First-principles data

We ran r2SCAN on hcp lanthanum (+1.6% (0001) biaxial strain) and found that its density of states within about 0.2 eV of the Fermi level is 1.936 states/eV per atom, its mean Fermi velocity is 3.507 10⁵ m/s and its mean in-plane stress, positive in tension is 0.818 GPa.